{"compound": "beta-Co", "system": "(111) surface plane, 6.0-Å-thick slab", "method": "PBEsol", "remark": "doubtful", "magnetocrystalline anisotropy per atom (positive favours an easy axis over an easy plane) [meV per atom]": 0.198, "MAE per unit area of the film (positive for easy axis) [mJ/m²]": 1.835}
{"compound": "V3CrPt12", "space_group": "No. 229", "method": "LDA", "magnetocrystalline anisotropy per atom (positive favours an easy axis over an easy plane) [meV per atom]": 0.000, "MAE density (easy axis if positive) [MJ/m³]": 0.000, "orbital contribution to the magnetic moment of the most magnetic element [Bohr magnetons]": 0.093, "mixing energy relative to VPt3 and CrPt3 in the Pm-3m structure [meV per atom]": -14.62, "ν (Hill average)": 0.304, "speed of sound (longitudinal, polycrystalline) [km/s]": 5.008}
{"compound": "Mn2Pt10AsP", "space_group": "I4/mmm", "method": "LDA", "magnetocrystalline anisotropy per atom (positive favours an easy axis over an easy plane) [meV per atom]": -0.226, "MAE density (easy axis if positive) [MJ/m³]": -2.440, "orbital contribution to the magnetic moment of the most magnetic element [Bohr magnetons]": 0.037, "mixing energy relative to MnPt5P and MnPt5As in the P4/mmm structure [meV per atom]": 7.434, "ν (Hill average)": 0.347, "speed of sound (longitudinal, polycrystalline) [km/s]": 4.581}
{"compound": "Nb4CrFeB4", "space_group": "No. 83", "method": "LDA", "magnetocrystalline anisotropy per atom (positive favours an easy axis over an easy plane) [meV per atom]": -0.001, "MAE density (easy axis if positive) [MJ/m³]": -0.019, "orbital contribution to the magnetic moment of the most magnetic element [Bohr magnetons]": 0.048, "mixing energy relative to Nb2FeB2 and Nb2CrB2 in the P4/mbm structure [meV per atom]": -3.360, "ν (Hill average)": 0.230, "speed of sound (longitudinal, polycrystalline) [km/s]": 8.167}
{"compound": "NiAu", "space_group": "No. 129", "system": "(001) surface plane, 6.9-Å-thick slab", "method": "PBEsol", "remark": "doubtful", "magnetocrystalline anisotropy per atom (positive favours an easy axis over an easy plane) [meV per atom]": 0.349, "MAE per unit area of the film (positive for easy axis) [mJ/m²]": 2.815}
{"compound": "MnSeTe", "space_group": "No. 156", "system": "freestanding sheet, 3-layer", "method": "LDA", "remark": "doubtful", "magnetocrystalline anisotropy per atom (positive favours an easy axis over an easy plane) [meV per atom]": 0.094}
{"compound": "NbCo3NiAg", "space_group": "No. 160", "method": "LDA", "magnetocrystalline anisotropy per atom (positive favours an easy axis over an easy plane) [meV per atom]": -0.024, "MAE density (easy axis if positive) [MJ/m³]": -0.324, "orbital contribution to the magnetic moment of the most magnetic element [Bohr magnetons]": 0.039, "mixing energy relative to NbCo4Ag and NbNi4Ag in the F-43m structure [meV per atom]": 5.801, "ν (Hill average)": 0.303, "speed of sound (longitudinal, polycrystalline) [km/s]": 6.115}
{"compound": "Pt2Ni", "space_group": "No. 139", "system": "(001) surface plane, 16.5-Å-thick slab", "method": "rVV10", "remark": "doubtful", "magnetocrystalline anisotropy per atom (positive favours an easy axis over an easy plane) [meV per atom]": -0.180, "MAE per unit area of the film (positive for easy axis) [mJ/m²]": -3.342}